First-principles data

crystal & space group & theory & remark & energy of mixing from CsAsF6 and CsBiF6 in the R-3 structure [meV/atom] \\
\hline
Cs3BiAs2F18 & P-3 & SCAN & doubtful: it includes the strain energy of another functional's geometry & 4.760 \\